Simulation summary

| formula | symmetry | system | functional | film refractive index at 348 nm | extinction coefficient k of the film at 348 nm |
|---|---|---|---|---|---|
| delafossite copper aluminum oxide | R3̄m | gap: own, wavelength: 348, period: 100, width: 30, height: 150 | r2SCAN, with independent particles | 2.84 | 1.04 |